Calculated properties

1. amorphous InGaZnO₄ (a-InGaZnO₄), O atom (neighbours Ga at 1.78 Å (which has 4 O), In at 2.07 Å (6 O), In at 2.36 Å (6 O); 2.98 Å from the defect) at an O vacancy holding two H (charge 0; as two H on metals; the missing O was bonded to 2 In and 1 Zn; nearest metals In at 2.0 Å, In at 2.4 Å, Zn at 3.2 Å, Ga at 3.3 Å and Ga at 3.6 Å): LAK on r²SCAN geometries (remark: such values missed their lab check; a learned potential made the glass) ¹⁷O quadrupolar coupling constant C_Q 4.27 MHz, EFG asymmetry parameter η 0.83